Task: estimate the derived from r²SCAN and from the RPA on formation and cohesion (on r²SCAN's orbitals) result for RuO2 (P42/mnm).
Answer: disagreement between the RPA's formation energy and the functional's 0.183 eV per atom